First-principles data

Compound & Case & Theory & Remark & Result \\
\hline
OH-terminated amorphous SiO$_2$ (4.1 OH nm⁻²) & reaction [C2F3O2]* + HfCp(NMe2)3 → NMe2* + [C2F3O2]Hf(C5H5)(NMe2)2 (HfCp(NMe2)3 = (cyclopentadienyl)tris(dimethylamido)hafnium) at a full inhibitor layer of CF3COOH (bound by CF3COOH + OH* → C2O2F3* + H2O; 3.4 per nm²), less one molecule per cell,, surface cell area 1.45 nm² & r²SCAN+rVV10 & one patch of a glass that a learned potential made; the slab has a lower form & Bader net atomic charge of the reacting Si at the saddle point 3.27 e; Bader net atomic charge of the reacting O at the saddle point -1.30 e; Bader net atomic charge of the reacting Hf at the saddle point 2.37 e; Bader net atomic charge of the reacting N at the saddle point -1.44 e \\
β-phase Si$_3$N$_4$ (0001) facet with areal densities [Si-H] = 6.0 nm⁻² and [NH] = 6.0 nm⁻² & reaction Si-H* + Hf(NMe2)4 → Si-NMe2* + HfH(NMe2)3 (Hf(NMe2)4 = tetrakis(dimethylamido)hafnium), surface cell area 1.50 nm² & r²SCAN+rVV10 & - & Bader net atomic charge of the reacting Si at the saddle point 3.12 e; Bader net atomic charge of the reacting H at the saddle point -0.58 e; Bader net atomic charge of the reacting Hf at the saddle point 2.38 e; Bader net atomic charge of the reacting N at the saddle point -1.43 e \\
4H-SiC(0001), with one H on each top Si atom & reaction Si-H* + Hf(NEtMe)4 → Si-NEtMe* + HfH(NEtMe)3 (Hf(NEtMe)4 = tetrakis(ethylmethylamido)hafnium), 1.56 nm² cell & r²SCAN+rVV10 & on the hexagonally stacked one of this polytype's two terraces & Bader net atomic charge of the reacting Si at the saddle point 2.80 e; Bader net atomic charge of the reacting H at the saddle point -0.70 e; Bader net atomic charge of the reacting Hf at the saddle point 2.42 e; Bader net atomic charge of the reacting N at the saddle point -1.31 e \\
clean Mo(110) & reaction C4H11OSi* → CH3* + C3H8OSi* at a full inhibitor layer of methoxytrimethylsilane (bound by SiMe3(OMe) → SiC4H11O* + ½ H2; 2.6 per nm²), surface cell area 1.54 nm² & r²SCAN+rVV10 & other bonds change too & Bader net atomic charge of the reacting Si at the saddle point 1.81 e; Bader net atomic charge of the reacting C at the saddle point -0.58 e; Bader net atomic charge of the reacting O at the saddle point -1.17 e \\